Calculated properties

| crystal | space group | theory | formation energy [eV/atom] |
|---|---|---|---|
| TaNF | I4/m | r2SCAN | -2.0 |